When a sheet of AlBN₂ is calculated with DFT-LDA (remark: doubtful: the cell and its end members may not have kept one structure), the E_mix (reference: BN and AlN sheets of the same type) is 289.2 meV atom⁻¹.